Calculated properties

crystal & space group & functional & remark & result \\
\hline
BiB3O6 & Pca21 & r²SCAN & - & average Bi vibrational frequency ω$_{av}$ 97 cm-1; average B vibrational frequency ω$_{av}$ 839 cm-1; average O vibrational frequency ω$_{av}$ 578 cm-1 \\
Ba4Cu3ScO9 & Pm-3n & r²SCAN & - & average Ba vibrational frequency ω$_{av}$ 114 cm-1; average Cu vibrational frequency ω$_{av}$ 233 cm-1; average Sc vibrational frequency ω$_{av}$ 265 cm-1; average O vibrational frequency ω$_{av}$ 351 cm-1 \\
CaB$_{2}$C$_{2}$ & I4/mcm, No. 140 & r²SCAN & - & average Ca vibrational frequency ω$_{av}$ 210 cm-1; average B vibrational frequency ω$_{av}$ 748 cm-1; average C vibrational frequency ω$_{av}$ 688 cm-1 \\
TlCuPO$_{4}$ & C2/c, No. 15 & r²SCAN & - & average Tl vibrational frequency ω$_{av}$ 50 cm-1; average Cu vibrational frequency ω$_{av}$ 215 cm-1; average P vibrational frequency ω$_{av}$ 617 cm-1; average O vibrational frequency ω$_{av}$ 496 cm-1 \\
RbBe$_{2}$P$_{3}$O$_{10}$ & C2/c, No. 15 & r²SCAN & - & average Rb vibrational frequency ω$_{av}$ 68 cm-1; average Be vibrational frequency ω$_{av}$ 661 cm-1; average P vibrational frequency ω$_{av}$ 652 cm-1; average O vibrational frequency ω$_{av}$ 549 cm-1 \\
Hg$_{3}$ZrSe$_{2}$Cl$_{6}$ & P2$_{1}$/c, No. 14 & r2SCAN+rVV10 & - & average Hg vibrational frequency ω$_{av}$ 71 cm-1; average Zr vibrational frequency ω$_{av}$ 174 cm-1; average Se vibrational frequency ω$_{av}$ 169 cm-1; average Cl vibrational frequency ω$_{av}$ 154 cm-1 \\
SrPd$_{3}$O$_{6}$ & Cmmm, No. 65 & r²SCAN & - & average Sr vibrational frequency ω$_{av}$ 157 cm-1; average Pd vibrational frequency ω$_{av}$ 230 cm-1; average O vibrational frequency ω$_{av}$ 468 cm-1 \\
MnRh$_{2}$Te$_{2}$Se$_{2}$ & C2/m, No. 12 & r²SCAN & - & ⟨ω$_{ph}$⟩ 145 cm-1; Θ$_{D}$ from the first moment of the phonon DOS 277 K; widest phononic band gap 0 cm-1; energy of zero-point lattice vibrations 26.9 meV per atom; specific heat capacity at constant volume c$_{V}$ (T = 298 K) 0.248 J/g·K \\
BaCo$_{4}$InO$_{7}$ & P1, No. 1 & r2SCAN+U & - & average Ba vibrational frequency ω$_{av}$ 80 cm-1; average Co vibrational frequency ω$_{av}$ 217 cm-1; average In vibrational frequency ω$_{av}$ 168 cm-1; average O vibrational frequency ω$_{av}$ 401 cm-1 \\
Sr$_{3}$Ir$_{4}$Ga$_{4}$ & I-43m, No. 217 & r²SCAN & - & average Sr vibrational frequency ω$_{av}$ 107 cm-1; average Ir vibrational frequency ω$_{av}$ 118 cm-1; average Ga vibrational frequency ω$_{av}$ 167 cm-1 \\
Cu(O2)F & C2221 & r2SCAN+rVV10 & - & average Cu vibrational frequency ω$_{av}$ 223 cm-1; average O vibrational frequency ω$_{av}$ 491 cm-1; average F vibrational frequency ω$_{av}$ 315 cm-1 \\
wadsleyite (dimagnesium silicate) & Imma, No. 74 & r²SCAN & - & average Mg vibrational frequency ω$_{av}$ 350 cm-1; average Si vibrational frequency ω$_{av}$ 577 cm-1; average O vibrational frequency ω$_{av}$ 515 cm-1 \\
KNd(SO4)2 & P-1 & r²SCAN & - & average K vibrational frequency ω$_{av}$ 135 cm-1; average Nd vibrational frequency ω$_{av}$ 126 cm-1; average S vibrational frequency ω$_{av}$ 688 cm-1; average O vibrational frequency ω$_{av}$ 510 cm-1 \\
Rb$_{5}$CuO$_{2}$Te & P4/mmm, No. 123 & r2SCAN+rVV10 & - & average Rb vibrational frequency ω$_{av}$ 74 cm-1; average Cu vibrational frequency ω$_{av}$ 174 cm-1; average O vibrational frequency ω$_{av}$ 328 cm-1; average Te vibrational frequency ω$_{av}$ 68 cm-1 \\
Hf$_{2}$Hg & I4/mmm, No. 139 & r²SCAN & - & average Hf vibrational frequency ω$_{av}$ 113 cm-1; average Hg vibrational frequency ω$_{av}$ 72 cm-1 \\
Gd4Zr3O12 & P-1 & r²SCAN & - & average Gd vibrational frequency ω$_{av}$ 142 cm-1; average Zr vibrational frequency ω$_{av}$ 224 cm-1; average O vibrational frequency ω$_{av}$ 413 cm-1 \\
praseodymium aluminium borate & C2/c, No. 15 & r²SCAN & - & average Pr vibrational frequency ω$_{av}$ 139 cm-1; average Al vibrational frequency ω$_{av}$ 412 cm-1; average B vibrational frequency ω$_{av}$ 914 cm-1; average O vibrational frequency ω$_{av}$ 546 cm-1 \\
Mg$_{3}$NF$_{3}$ & Pm-3m, No. 221 & r²SCAN & - & average Mg vibrational frequency ω$_{av}$ 326 cm-1; average N vibrational frequency ω$_{av}$ 557 cm-1; average F vibrational frequency ω$_{av}$ 275 cm-1 \\
triberyllium dinitride & Ia-3, No. 206 & r²SCAN & - & average Be vibrational frequency ω$_{av}$ 637 cm-1; average N vibrational frequency ω$_{av}$ 632 cm-1 \\
orthorhombic MoRuP & - & r²SCAN & - & average Mo vibrational frequency ω$_{av}$ 173 cm-1; average Ru vibrational frequency ω$_{av}$ 207 cm-1; average P vibrational frequency ω$_{av}$ 339 cm-1 \\
dipotassium tritelluride & Pnma, No. 62 & r2SCAN+rVV10 & - & average K vibrational frequency ω$_{av}$ 103 cm-1; average Te vibrational frequency ω$_{av}$ 81 cm-1 \\
Si$_{2}$BAs & I-42d, No. 122 & r²SCAN & - & ⟨ω$_{ph}$⟩ 384 cm-1; Θ$_{D}$ from the first moment of the phonon DOS 737 K; widest phononic band gap 152 cm-1; energy of zero-point lattice vibrations 71.4 meV per atom; specific heat capacity at constant volume c$_{V}$ (T = 298 K) 0.521 J/g·K \\
SrAg$_{5}$ & P6/mmm, No. 191 & r²SCAN & - & average Sr vibrational frequency ω$_{av}$ 88 cm-1; average Ag vibrational frequency ω$_{av}$ 101 cm-1 \\
Cd4SeS3 & R3m & r2SCAN+rVV10 & - & average Cd vibrational frequency ω$_{av}$ 99 cm-1; average Se vibrational frequency ω$_{av}$ 154 cm-1; average S vibrational frequency ω$_{av}$ 248 cm-1 \\
strontium manganate(VI) & P2$_{1}$/c, No. 14 & r2SCAN+U & - & average Sr vibrational frequency ω$_{av}$ 118 cm-1; average Mn vibrational frequency ω$_{av}$ 403 cm-1; average O vibrational frequency ω$_{av}$ 411 cm-1 \\
Cd$_{4}$ZnO$_{5}$ & I4, No. 79 & r²SCAN & - & ⟨ω$_{ph}$⟩ 233 cm-1; Θ$_{D}$ from the first moment of the phonon DOS 446 K; widest phononic band gap 0 cm-1; energy of zero-point lattice vibrations 43.3 meV per atom; specific heat capacity at constant volume c$_{V}$ (T = 298 K) 0.370 J/g·K \\
Nb$_{5}$Ga$_{3}$ & I4/mcm, No. 140 & r²SCAN & - & average Nb vibrational frequency ω$_{av}$ 170 cm-1; average Ga vibrational frequency ω$_{av}$ 192 cm-1 \\
SrCaCr$_{2}$O$_{8}$ & I-4m2, No. 119 & r²SCAN & - & average Sr vibrational frequency ω$_{av}$ 154 cm-1; average Ca vibrational frequency ω$_{av}$ 181 cm-1; average Cr vibrational frequency ω$_{av}$ 454 cm-1; average O vibrational frequency ω$_{av}$ 433 cm-1 \\
calcium magnesium diphosphate & P-1, No. 2 & r²SCAN & - & average Ca vibrational frequency ω$_{av}$ 199 cm-1; average Mg vibrational frequency ω$_{av}$ 292 cm-1; average P vibrational frequency ω$_{av}$ 651 cm-1; average O vibrational frequency ω$_{av}$ 525 cm-1 \\
TaO(AsO$_{4}$) & P4/n, No. 85 & r²SCAN & - & average Ta vibrational frequency ω$_{av}$ 184 cm-1; average As vibrational frequency ω$_{av}$ 344 cm-1; average O vibrational frequency ω$_{av}$ 477 cm-1 \\
InSnTe & R-3m, No. 166 & r2SCAN+rVV10 & Its ground state's k-mesh showed a far wider gap than its calculated bands have, so these runs had an insulator's smearing and k-points, and their numbers may be far off & ⟨ω$_{ph}$⟩ 111 cm-1; Θ$_{D}$ from the first moment of the phonon DOS 212 K; widest phononic band gap 17 cm-1; energy of zero-point lattice vibrations 20.6 meV per atom; specific heat capacity at constant volume c$_{V}$ (T = 298 K) 0.201 J/g·K \\
NiB4O7 & Cmcm & r2SCAN+U & - & average Ni vibrational frequency ω$_{av}$ 234 cm-1; average B vibrational frequency ω$_{av}$ 841 cm-1; average O vibrational frequency ω$_{av}$ 622 cm-1 \\